YPd2Ga (Pnma), (101) surface
functional: r2SCAN
r2SCAN molecular adsorption energy of H<sub>2</sub>S: -0.88 eV

Pd8Ge (I4/mmm), (301) surface
functional: r2SCAN
r2SCAN molecular adsorption energy of H<sub>2</sub>S: -0.83 eV

BaPd<sub>5</sub>Si<sub>2</sub> (001) (No. 71)
functional: r2SCAN
r2SCAN molecular adsorption energy of H<sub>2</sub>S: -0.82 eV

CrNi<sub>2</sub>B<sub>4</sub> (112) (No. 71)
functional: r2SCAN
r2SCAN molecular adsorption energy of H<sub>2</sub>S: -0.64 eV

Zr<sub>4</sub>PtGa (211) (No. 97)
functional: r2SCAN
r2SCAN molecular adsorption energy of H<sub>2</sub>S: -1.02 eV

Ca5Pd2Sb (I4/mcm), (001) surface
functional: r2SCAN
r2SCAN molecular adsorption energy of H<sub>2</sub>S: -0.71 eV

ZrPd<sub>4</sub>Au<sub>4</sub> (110) (No. 139)
functional: r2SCAN
r2SCAN molecular adsorption energy of H<sub>2</sub>S: -0.52 eV

Cr<sub>3</sub>Pd<sub>13</sub> (111) (No. 38)
functional: r2SCAN
r2SCAN molecular adsorption energy of H<sub>2</sub>S: -0.77 eV